DFT results

r2SCAN gives Tl2Pb2FeO6 (thallium lead iron oxide) [I4/mmm, no. 139] a magnetic moment per atom of 0.33 μB/atom.